Simulation summary

| crystal | system | theory | remark | clamped-ion elastic constant C33 [GPa] |
|---|---|---|---|---|
| layered Y-doped Pca2₁ ZrO₂, Y on 12.5% of cation sites filling adjacent cation planes ⊥ b in turn, with compensating vacancies on 3.12% of O sites | zero stress, Zr₂₈Y₄O₆₂ supercell, single domain, axis 1 ∥ long axis, axis 3 ∥ P (fluorite reference) | r2SCAN+rVV10 | the polar phase is strongly distorted | 420 |
| wurtzite Al₀.₇₅Sc₀.₂₅N in which Be replaces 12.5% of the cations and 4.17% of the N sites are left vacant for charge compensation | unstressed single-domain crystal, disorder represented by a single Al₃₀Sc₁₂Be₆N₄₆ quasirandom cell | r2SCAN+rVV10 | - | 358 |
| vacancy-compensated La-doped Pca2₁ Hf₀.₅Zr₀.₅O₂, La on 6.25% of cation sites and vacancies on 1.56% of O sites | biaxially strained (-3%) (001) film, one Hf₁₅Zr₁₅La₂O₆₃ special quasi-random supercell, monodomain state, direction 1 the long axis and direction 3 the polar axis, with P measured from fluorite | r2SCAN+rVV10 | - | 443 |
| wurtzite GaN doped with 16.7% B on the cation sites | unstressed single-domain crystal, disorder represented by a single Ga₄₀B₈N₄₈ quasirandom cell | r2SCAN+rVV10 | - | 502 |
| polar orthorhombic (Pca21) Hf0.5Zr0.5O2 with Gd on 12.5% of the cation sites and compensating vacancies on 3.12% of the O sites | (111) film at +2% biaxial strain, one quasi-random Hf14Zr14Gd4O62 cell, single domain, axis 1 the long one and 3 along the polarization as counted from fluorite | r2SCAN+rVV10 | the polar phase is strongly distorted | 410 |
| wurtzite AlN doped with 45.8% Sc on the cation sites | unstressed single-domain crystal, disorder represented by a single Al₂₆Sc₂₂N₄₈ quasirandom cell | r2SCAN+rVV10 | - | 325 |
| polar orthorhombic (Pca21) ZrO2 with Sr on 3.12% of the cation sites and compensating vacancies on 1.56% of the O sites | (001) film at -2% biaxial strain, one quasi-random Zr31SrO63 cell, single domain, axis 1 the long one and 3 along the polarization as counted from fluorite | r2SCAN+rVV10 | - | 425 |
| vacancy-compensated Gd-doped Pca2₁ ZrO₂, Gd on 6.25% of cation sites and vacancies on 1.56% of O sites | biaxially strained (-3%) (001) film, one Zr₃₀Gd₂O₆₃ special quasi-random supercell, monodomain state, direction 1 the long axis and direction 3 the polar axis, with P measured from fluorite | r2SCAN+rVV10 | - | 462 |
| vacancy-compensated Mg-doped Pca2₁ HfO₂, Mg on 3.12% of cation sites and vacancies on 1.56% of O sites | biaxially strained (+3%) (111) film, one Hf₃₁MgO₆₃ special quasi-random supercell, monodomain state, direction 1 the long axis and direction 3 the polar axis, with P measured from fluorite | r2SCAN+rVV10 | - | 427 |
| polar orthorhombic (Pca21) HfO2 with Y on 6.25% of the cation sites and compensating vacancies on 1.56% of the O sites | (001) film at -3% biaxial strain, one quasi-random Hf30Y2O63 cell, single domain, axis 1 the long one and 3 along the polarization as counted from fluorite | r2SCAN+rVV10 | - | 473 |
| wurtzite AlN doped with 41.7% Sc on the cation sites | (0001) film, +2% biaxial strain, one Al₂₈Sc₂₀N₄₈ SQS, single-domain | r2SCAN+rVV10 | - | 319 |
| polar orthorhombic (Pca21) HfO2 with Ba on 3.12% of the cation sites and compensating vacancies on 1.56% of the O sites | (001) film at -3% biaxial strain, one quasi-random Hf31BaO63 cell, single domain, axis 1 the long one and 3 along the polarization as counted from fluorite | r2SCAN+rVV10 | - | 460 |
| polar orthorhombic (Pca21) ZrO2 with Ca on 9.38% of the cation sites and compensating vacancies on 4.69% of the O sites | stress-free, one quasi-random Zr29Ca3O61 cell, single domain, axis 1 the long one and 3 along the polarization as counted from fluorite | r2SCAN+rVV10 | the polar phase is strongly distorted | 414 |
| vacancy-compensated Gd-doped Pca2₁ HfO₂, Gd on 6.25% of cation sites and vacancies on 1.56% of O sites | biaxially strained (+3%) (111) film, one Hf₃₀Gd₂O₆₃ special quasi-random supercell, monodomain state, direction 1 the long axis and direction 3 the polar axis, with P measured from fluorite | r2SCAN+rVV10 | - | 421 |
| polar Pca2₁ phase of Hf₀.₅Zr₀.₅O₂ with 6.25 cat.% Ge | biaxially strained (+2%) (111) film, one Hf₁₅Zr₁₅Ge₂O₆₄ special quasi-random supercell, monodomain state, direction 1 the long axis and direction 3 the polar axis, with P measured from fluorite | r2SCAN+rVV10 | - | 433 |
| wurtzite GaN doped with 33.3% La on the cation sites | (0001) film, -3% biaxial strain, one Ga₃₂La₁₆N₄₈ SQS, single-domain | r2SCAN+rVV10 | - | 316 |
| wurtzite-structure AlN containing 16.7 at.% calcium and 16.7 at.% silicon relative to total cations | unstressed single-domain crystal, disorder represented by a single Al₃₂Ca₈Si₈N₄₈ quasirandom cell | r2SCAN+rVV10 | - | 429 |
| vacancy-compensated Sr-doped Pca2₁ ZrO₂, Sr on 6.25% of cation sites and vacancies on 3.12% of O sites | biaxially strained (-2%) (111) film, one Zr₃₀Sr₂O₆₂ special quasi-random supercell, monodomain state, direction 1 the long axis and direction 3 the polar axis, with P measured from fluorite | r2SCAN+rVV10 | - | 427 |
| vacancy-compensated La-doped Pca2₁ ZrO₂, La on 12.5% of cation sites and vacancies on 3.12% of O sites | at zero stress, single quasirandom Zr₂₈La₄O₆₂ supercell without domain walls, tensor axes: 1 long axis, 3 along P (P = 0 in fluorite) | r2SCAN+rVV10 | the polar phase is strongly distorted | 417 |
| polar orthorhombic (Pca21) ZrO2 with Ba on 6.25% of the cation sites and W on 6.25% of the cation sites | stress-free, one quasi-random Zr28Ba2W2O64 cell, single domain, axis 1 the long one and 3 along the polarization as counted from fluorite | r2SCAN+rVV10 | - | 416 |
| Al- and Nb-codoped o-Hf₀.₅Zr₀.₅O₂ (Pca2₁), Al at 12.5% and Nb at 12.5% of the cation sublattice | at zero stress, single quasirandom Hf₁₂Zr₁₂Al₄Nb₄O₆₄ supercell without domain walls, tensor axes: 1 long axis, 3 along P (P = 0 in fluorite) | r2SCAN+rVV10 | - | 451 |
| vacancy-compensated Ba-doped Pca2₁ Hf₀.₅Zr₀.₅O₂, Ba on 3.12% of cation sites and vacancies on 1.56% of O sites | biaxially strained (-2%) (001) film, one Zr₁₆Hf₁₅BaO₆₃ special quasi-random supercell, monodomain state, direction 1 the long axis and direction 3 the polar axis, with P measured from fluorite | r2SCAN+rVV10 | - | 437 |
| polar orthorhombic (Pca21) Hf0.25Zr0.75O2 with Gd on 12.5% of the cation sites and compensating vacancies on 3.12% of the O sites | stress-free, one quasi-random Zr21Hf7Gd4O62 cell, single domain, axis 1 the long one and 3 along the polarization as counted from fluorite | r2SCAN+rVV10 | the polar phase is strongly distorted; a more distorted form of the stress-free polar phase is lower; linear only in small strains | 428 |
| gadolinium- and germanium-doped Pca2_1 ZrO₂ with the two dopants on 12.5% and 6.25% of the cation sites respectively and 3.12% of the O sites vacant for charge compensation | at zero stress, single quasirandom Zr₂₆Gd₄Ge₂O₆₂ supercell without domain walls, tensor axes: 1 long axis, 3 along P (P = 0 in fluorite) | r2SCAN+rVV10 | the polar phase is strongly distorted | 415 |